Calculated properties

Task: estimate the r2SCAN+rVV10 result for rhombohedral ScInSb₂S₆ (space group R3m) (biaxial ε∥ = -3%, (0001) plane).
Answer: energy relative to the unstrained structure 18.21 meV/atom and average in-plane normal stress (+ tensile, − compressive) -4.343 GPa